SnSiSe4 in P-3m1 by GGA-PBE (remark: doubtful) -> N(E) within ~0.4 eV of EF 0.361 states/eV per atom
Nb3TiO8 in P-43m, fixed Hf3TiO8 cell by GGA-PBE -> N(E) within ~0.4 eV of EF 0.627 states/eV per atom
Ba2LaCu2VO8 in P4/mmm by GGA-PBE (remark: doubtful) -> N(E) within ~0.4 eV of EF 0.190 states/eV per atom
Mo4Cr4CN7 in P3m1 by GGA-PBE (remark: doubtful) -> N(E) within ~0.4 eV of EF 0.579 states/eV per atom
HfTi5C3N3 in Pm, +3% shear strain between [001] and [010] by r²SCAN -> N(E) within ~0.4 eV of EF 0.306 states/eV per atom
AgPd6AuSn4 in P-3m1, at 3 GPa by LDA (remark: doubtful) -> N(E) within ~0.4 eV of EF 0.371 states/eV per atom
LaYRh6Sn4 in P6/mmm by GGA-PBE (remark: doubtful) -> N(E) within ~0.4 eV of EF 0.382 states/eV per atom
HfNb2V3N6 in P3m1, +1% uniaxial strain parallel to [11-20] by GGA-PBEsol -> N(E) within ~0.4 eV of EF 0.402 states/eV per atom
NbZr2TiO8 in P-4m2 by GGA-PBEsol (remark: doubtful) -> N(E) within ~0.4 eV of EF 0.305 states/eV per atom, spin polarization around the Fermi energy 34.71 %
TaNb2C3 in P2/m by GGA-PBE -> N(E) within ~0.4 eV of EF 0.347 states/eV per atom
TiMo2TaSe8 in Pmm2, fixed TiMo2TaS8 cell by r2SCAN+rVV10 -> N(E) within ~0.4 eV of EF 0.475 states/eV per atom
tetragonal Tl2Ba2CuO6, (100) biaxial strain, ε∥ = +3%, ε⊥ = 0 by SCAN (remark: doubtful) -> N(E) within ~0.4 eV of EF 0.100 states/eV per atom
TaNbN2 in P-6m2 by r²SCAN -> N(E) within ~0.4 eV of EF 0.069 states/eV per atom
NbSi3C2Ge2 in P3m1 by SCAN -> N(E) within ~0.4 eV of EF 0.357 states/eV per atom
Sn4C9Si3 in P3m1, at 4 GPa by rVV10 -> N(E) within ~0.4 eV of EF 0.164 states/eV per atom
TiMo2SiC4 in P3m1, ordered, space group P3m1, 10% unlike pairs by GGA-PBEsol -> N(E) within ~0.4 eV of EF 0.468 states/eV per atom, energy measured from that of the P3m1 ordering with an unlike-pair fraction of 20% 27.50 meV/atom